With DFT (r2SCAN), we obtain for Y6Ru5Au (Immm) a states at the Fermi level of 0.51 per eV per atom.

Calculations on YNiZn2 (#63) with DFT (r2SCAN) yield a states at the Fermi level of 0.49 per eV per atom.

Calculations on CaScMg6 (P4/mmm) with DFT (r2SCAN) yield a states at the Fermi level of 0.70 per eV per atom.

With DFT (r2SCAN), we obtain for MnCu12Zn3 (#123) a states at the Fermi level of 0.30 per eV per atom.

Calculations on Cs2KCu2Cl6 (#12) with r²SCAN+U+rVV10 yield a states at the Fermi level of 0.55 per eV per atom.

Calculations on AgAu4Zn5 (#123) with DFT (r2SCAN) yield a states at the Fermi level of 0.23 per eV per atom.

Calculations on Sc4Ge2Sb (#122) with DFT (r2SCAN) yield a states at the Fermi level of 0.62 per eV per atom.

With DFT (r2SCAN), we obtain for V4Zn2CN (#164) a states at the Fermi level of 0.41 per eV per atom.